Simulation summary

With PET-OMat-S (machine-learned potential), we obtain for HfSi₅C₆ (space group P3m1, no. 156) a lowest ω_opt(Γ) (< 0 if imaginary) of -60.29 cm^-1. With Tersoff (force field), we obtain for wurtzite GaAs (space group P63mc) (+2.4% biaxial strain in the (0001) plane) a lowest ω_opt(Γ) (< 0 if imaginary) of 101.3 cm^-1. With SevenNet-l3i5 (machine-learned potential), we obtain for Si₂CO₆ (space group C222, no. 21) a lowest ω_opt(Γ) (< 0 if imaginary) of -132.8 cm^-1. With PBE, we obtain for L12 ScIr3 (space group Pm-3m) (on the lattice of ScPt3) a lowest ω_opt(Γ) (< 0 if imaginary) of 97.34 cm^-1. Calculations on Fe3PtNi3 (space group R3m) with EAM (force field) yield a lowest ω_opt(Γ) (< 0 if imaginary) of 39.69 cm^-1. Calculations on beta-PbO2 (space group P42/mnm) (-0.8% uniaxial strain along [110]) with PBE yield a lowest ω_opt(Γ) (< 0 if imaginary) of 28.10 cm^-1. With PBE+D3(BJ), we obtain for TaSSe (space group P6̄m2, no. 187) a lowest ω_opt(Γ) (< 0 if imaginary) of 19.72 cm^-1. Calculations on CdZn₂O₃ (space group P6₃mc, no. 186) (+2.4% uniaxial strain along [0001]) with r2SCAN yield a lowest ω_opt(Γ) (< 0 if imaginary) of 29.74 cm^-1.